{"formula": "amorphous InZnO_x (In/Zn = 5/1)", "case": "O atom (bonded to 3 In and 1 Zn; 2.90 Å from the defect) at an O vacancy holding one H (charge +1; as H on metal; the missing O was bonded to 4 In; nearest metals In at 2.0 Å, In at 2.3 Å, In at 2.5 Å, In at 2.9 Å and Zn at 3.4 Å)", "xc": "r2SCAN", "remark": "such values missed their lab check; a learned potential made the glass", "quadrupole coupling C_Q of ¹⁷O [MHz]": -2.03, "field-gradient asymmetry η": 0.65}
{"formula": "amorphous Ga-Zn oxide (Ga:Zn = 1:1)", "case": "O atom (bonded to 2 Ga and 1 Zn at 1.82 to 2.05 Å), defect-free, quenched sample 3", "xc": "HSE06 on r2SCAN geometries", "remark": "such values missed their lab check; a learned potential made the glass", "quadrupole coupling C_Q of ¹⁷O [MHz]": 3.78}
{"formula": "a-In–Ga–Zn–O with cation ratio In:Ga:Zn = 10:1:1", "case": "O atom (bonded to 2 In and 1 Ga; 2.77 Å from the defect) at an O vacancy holding one H (charge -1; as H on metal; the missing O was bonded to 2 In and 1 Ga; nearest metals In at 1.6 Å, In at 2.1 Å, Ga at 2.4 Å, Zn at 3.6 Å and In at 3.9 Å)", "xc": "r2SCAN", "remark": "such values missed their lab check; a learned potential made the glass; it may ionize in a larger cell; metals trap two of the electrons, and in HSE06 such forms are almost never as stable as charge +1", "quadrupole coupling C_Q of ¹⁷O [MHz]": -2.68, "field-gradient asymmetry η": 0.76}
{"formula": "amorphous InZnO_x (In/Zn = 2/1)", "case": "O atom (bonded to 4 In; 3.54 Å from the defect) at an O vacancy (charge +2; the missing O was bonded to 2 In and 2 Zn; nearest metals Zn at 2.1 Å, In at 2.4 Å, Zn at 2.5 Å, In at 2.7 Å and In at 3.2 Å)", "xc": "LAK on r2SCAN geometries", "remark": "such values missed their lab check; a learned potential made the glass; the sign means little, as η is near 1", "quadrupole coupling C_Q of ¹⁷O [MHz]": -2.01}
{"formula": "low-density a-InGaZnO4 (ρ = 5.53 g/cm³)", "case": "O atom (bonded to 1 In, 2 Ga and 1 Zn; 3.01 Å from the defect) at interstitial H (charge -1; as H on metal; nearest metals Ga at 1.5 Å, Ga at 2.7 Å, Ga at 2.8 Å, Ga at 3.2 Å and Zn at 3.3 Å)", "xc": "HSE06 on r2SCAN geometries", "remark": "such values missed their lab check; a learned potential made the glass; usually not the lowest form at this charge; includes a lasting rearrangement of the glass", "quadrupole coupling C_Q of ¹⁷O [MHz]": 2.38}
{"formula": "amorphous In-Ga-Zn oxide (In:Ga:Zn = 5:1:3)", "case": "O atom (bonded to 4 In; 2.97 Å from the defect) at interstitial H (charge +1; as a hydroxyl; nearest metals Zn at 2.6 Å, In at 2.6 Å, In at 2.7 Å, In at 2.7 Å and In at 2.8 Å)", "xc": "HSE06 on r2SCAN geometries", "remark": "such values missed their lab check; a learned potential made the glass", "quadrupole coupling C_Q of ¹⁷O [MHz]": 1.83}
{"formula": "amorphous Ga-Zn oxide (Ga:Zn = 2:1)", "case": "O atom (of a hydroxyl; neighbours Ga at 1.88 Å (which has 4 O), Ga at 1.89 Å (4 O); H at 0.998 Å; 1.0 Å from the defect) at an O vacancy holding two H (charge +2; as one H on metal and a hydroxyl; the missing O was bonded to 2 Ga and 2 Zn; nearest metals Ga at 1.9 Å, Zn at 1.9 Å, Ga at 2.4 Å, Zn at 2.5 Å and Zn at 3.3 Å)", "xc": "LAK on r2SCAN geometries", "remark": "such values missed their lab check; a learned potential made the glass", "quadrupole coupling C_Q of ¹⁷O [MHz]": 5.99, "field-gradient asymmetry η": 0.86}
{"formula": "a-In–Ga–Zn–O with cation ratio In:Ga:Zn = 2:1:2", "case": "O atom (bonded to 2 In and 1 Zn at 1.98 to 2.14 Å), defect-free, quenched sample 6", "xc": "HSE06 on r2SCAN geometries", "remark": "such values missed their lab check; a learned potential made the glass", "quadrupole coupling C_Q of ¹⁷O [MHz]": 5.12}